First-principles data

Crystal  Symmetry  Functional  Calculated energy band gap [eV]
Be2SSe  I-42d, No. 122  HSE06  3.69
ZnAl2SnN4  Cm, No. 8  PBEsol  1.31
downeyite (SeO2)  -  HSE06+D3  5.10
ScBiS3  R3c, No. 161  SCAN+rVV10  1.85